When rhombohedral Hf4Zr3Ti3CuRh [R3m, #160] is calculated with PET-OMAD-S (machine-learned potential), the highest zone-center phonon frequency of the computed cell is 294.3 cm^-1.
We ran r2SCAN meta-GGA on the point defect Vac(Sr)^{0} in monoclinic SrPd2S4 [P21/m, #11] (28-atom supercell, referenced to the pure elements) and found that its E_form is 6.4 eV.
We ran r2SCAN+SOC on the point defect Ga(Si) in orthorhombic PtSi2 [Pnnm, #58] (1 in every 16 substituted) (remark: doubtful: it includes the strain energy of another functional's geometry) and found that its substitution energy E_sub is 0.2 eV.
We ran HSE06 hybrid DFT on the (001) surface of Cu4ZrS4 [I-42m] (5.3 Å film) and found that its ionization potential (IP) is 5.9 eV.
When a neutral In vacancy (3-fold site) in BaPtIn5 [P4/mmm] (28-atom cell) is calculated with HSE06 hybrid DFT, the electronic density of states near the Fermi level (within about 0.4 eV) is 0.360 states/eV per atom.
We ran DFT (PBEsol) on cubic VCrRuGa [F-43m, #216] (remark: doubtful) and found that its elastic constant C12 is 175.4 GPa, its elastic constant C44 is 123.7 GPa, its largest local spin magnetic moment μ_spin is 1.957 μ_B, its Poisson's ratio (Voigt–Reuss–Hill average) is 0.312, its polycrystalline longitudinal elastic wave velocity v_l is 6.245 km s⁻¹ and its transverse acoustic velocity v_T in polycrystalline form is 3.265 km s⁻¹.
When monoclinic Pt4SSe4Te3 [Pm, #6] is calculated with rVV10, the formation energy from the elements is -0.3 eV atom⁻¹.
We ran HSE06+D3(BJ) on an ultrathin sheet of rhombohedral sodium hexachlorozirconate (Na2ZrCl6) [R-3, #148] (3L) and found that its CBM depth below vacuum is 3.9 eV.